At the r²SCAN level, an In_{Ni} center in B2 NiAl (sublattice concentration 1/16) (remark: doubtful) shows a substitution energy of 3.11 eV.

At the r²SCAN level, an In_{Si} center (next to 1 Mo, 5 Pt and 2 Si) in orthorhombic MoPt2Si3 (#26) (sublattice concentration 1/12) shows a substitution energy of 1.02 eV.